[MP2 (Psi4)] reaction of H3Si–OSiH3 with HF and CH3OH: activation barrier = 0.096 eV, ΔE_r = -0.134 eV
[ωB97M-V (Psi4)] COF2 leaving H2(H3SiO)Si-OCF3: activation barrier = 1.373 eV, ΔE_r = 0.002 eV